First-principles data

Ra3PbO5 in I4/mcm
functional: r2SCAN meta-GGA
formation energy: -2.13 eV per atom

Sr2CoO3Cl in I4mm
functional: HSE06 hybrid DFT
formation energy: -2.29 eV per atom

ScWBe2B2 in P-3m1
functional: r2SCAN meta-GGA
net magnetic moment: 0.00 μB per atom

CuVF7 in Imma
functional: r2SCAN+U
largest atomic moment: 0.76 μB
magnetisation: 0.00 T
lead of parallel spins over the best other order: -29 meV per magnetic atom

V5AlB2 in I4/mcm
functional: r2SCAN meta-GGA
density: 5.45 g/cm³
cohesive energy: 5.41 eV/atom
states at Fermi level: 0.47 per eV per atom

Se3I2Br2 in C2/m
functional: r2SCAN+rVV10
net magnetic moment: 0.00 μB per atom

Tl2CdGeS4 in I-42m
functional: HSE06 hybrid DFT
calculated band gap: 1.47 eV

NaCl
functional: r2SCAN meta-GGA
net magnetic moment: 0.00 μB per atom

Na4VO4Cl in P4/nmm
functional: DFT (PBE)
density: 2.41 g/cm³
energy above competing phases: 147 meV/atom
cohesive energy: 4.33 eV/atom

TlBa2Br5 in I4/mcm
functional: HSE06 hybrid DFT
calculated band gap: 4.46 eV

Sr3Al2N4 in Pnna
functional: HSE06 hybrid DFT
calculated least direct gap: 3.12 eV
density: 4.41 g/cm³
energy above competing phases: -29 meV/atom
observed: Sr3Al2N4 (orthorhombic): density = 4.38 g/cm³ (single crystal, calculated from lattice parameters)

La2CSe in R-3m
functional: DFT (PBE)
net magnetic moment: 0.00 μB per atom

GaCrWO6 in P42nm
functional: r2SCAN+U
largest atomic moment: 2.41 μB
magnetisation: 0.00 T
lead of parallel spins over the best other order: -3 meV per magnetic atom

Sb2Te2O11 in C2/c
functional: r2SCAN meta-GGA
density: 6.50 g/cm³
energy above competing phases: 5 meV/atom
cohesive energy: 3.88 eV/atom

Cs2Tl3I5Br2 in P4/mmm
functional: r2SCAN+rVV10
density: 5.17 g/cm³
energy above competing phases: 30 meV/atom
cohesive energy: 2.60 eV/atom

Sr2Bi2Sn3I10 in R-3m
functional: HSE06 hybrid DFT
calculated band gap: 0.45 eV

In2Th3I14 in C2
functional: r2SCAN+rVV10
formation energy: -1.15 eV per atom

BaAgP in P63/mmc
functional: a learned potential, quasi-harmonic to first order, on a structure that the potential relaxed and DFT didn't
thermal expansion along c at 300 K by a learned potential: 16.4 10⁻⁶/K

NbMoB in Cmcm, (111) surface
functional: r2SCAN meta-GGA
work function: 4.49 eV

Cr4F11 in C2/c
functional: r2SCAN+U
net magnetic moment: 0.00 μB per atom

BaSn3 in P63/mmc
functional: DFT (PBE)
density: 6.32 g/cm³
energy above competing phases: -18 meV/atom
cohesive energy: 3.32 eV/atom
states at Fermi level: 0.43 per eV per atom

Lu3B16 in Amm2
functional: r2SCAN meta-GGA
calculated band gap: 0.00 eV

Tl2ZnBr4 in P42/mcm
functional: DD-r2SCANH with spin-orbit coupling
excess of the least direct gap over the band gap by DD-r2SCANH: 0.20 eV

AlMoO4 in P-421m
functional: r2SCAN+U
formation energy: -2.55 eV per atom